Computed values

interstitial O near SiO2 on Si-strained Si0.75Ge0.25(001), depth 0.1 Å in Si0.75Ge0.25 (interface 1), 2-fold Si coordination for q = 0, 2-fold for q = -2
functional: DFT-r2SCAN
remark: one site in one model; one charge is only metastable; its rebonding leaves an atom further out short of a bond; the same calculation in HSE06 missed its lab check
thermodynamic charge-state transition energy (0/-1) from the valence band top of Si0.75Ge0.25: 3.10 eV
thermodynamic charge-state transition energy (0/-2) from the valence band top of Si0.75Ge0.25: 1.81 eV

a Si vacancy near the interface of pseudomorphic Si on Si0.75Ge0.25(001), 2.1 Å into the Si0.75Ge0.25 from interface 1, at a site bonded to 4 Si
functional: HISS
remark: one site in one model; a nearby site is lower; a lower state of another sort isn't counted; the same calculation in HSE06 missed its lab check
thermodynamic charge-state transition energy (+1/0) from the valence band top of Si0.75Ge0.25: 0.33 eV
thermodynamic charge-state transition energy (0/-1) from the valence band top of Si0.75Ge0.25: 0.62 eV
thermodynamic charge-state transition energy (-1/-2) from the valence band top of Si0.75Ge0.25: 0.93 eV

interstitial H near the interface of HfO2/SiO2 on Si0.75Ge0.25(001) strained to Si, 0.3 Å into the amorphous SiO2 from interface 4, the lower (001) face of Si0.75Ge0.25 against SiO2, bonded to 1 O at charge +1, bonded to 1 Si at charge -1
functional: DFT-HSE06
remark: one site in one model; one charge is only metastable; its rebonding leaves an atom further out short of a bond; not converged with the cell's size; its depth differs with its charge; this method missed its lab check
thermodynamic charge-state transition energy (0/-1) from the valence band top of Si0.75Ge0.25: -0.67 eV
E_CBM(Si0.75Ge0.25) − ε(0/-1): 1.58 eV
0/-1 CTL referenced to the VBM of amorphous HfO2: 2.84 eV
thermodynamic transition level (0/-1), energy below the conduction band minimum of amorphous HfO2: 2.72 eV
0/-1 CTL referenced to the VBM of amorphous SiO2: 3.41 eV
thermodynamic transition level (0/-1), energy below the conduction band minimum of amorphous SiO2: 4.06 eV